AMSET without the carriers' screening of phonons (r2SCAN's bands fitted to HSE06's, with spin-orbit coupling) gives BeZn<sub>3</sub>Te<sub>4</sub> in P-43m, no. 215 a share of polar phonons in the pure crystal's scattering of holes at 900 K of 91 %, a ratio of the best axis's peak power factor with holes at 900 K by AMSET to the worst axis's at that doping of 1.0, a peak power factor with holes at 900 K by AMSET along the best axis of 19.6 μW/(cm K²), a conductivity with 10¹⁹ holes per cm³ at 900 K by AMSET of 36 S/cm and a mobility with 10¹⁹ holes per cm³ at 900 K by AMSET of 22 cm²/(V s).